First-principles data

[HSE06 hybrid DFT] Ti5Ru3 (P4/mmm): lowest ω_opt(Γ) (< 0 if imaginary) = 89.47 cm^-1
[DFT (PBEsol)] BaMnO6W (P312, no. 149), ε_[11-20] = -1%, uniaxial: lowest ω_opt(Γ) (< 0 if imaginary) = 64.81 cm^-1
[r2SCAN meta-GGA] InNZr2 MAX phase, uniaxial [0001] strain of +1.5%, laterally clamped: lowest ω_opt(Γ) (< 0 if imaginary) = 62.71 cm^-1
[DFT (PBEsol)] PtRu (P4/mmm, no. 123): lowest ω_opt(Γ) (< 0 if imaginary) = 163.7 cm^-1